First-principles data

Within r2SCAN meta-GGA, Si0.59Zr0.24B0.17O1.915 glass (remark: a learned potential made the glass) is found to have a static relative permittivity ε_r of 6.21.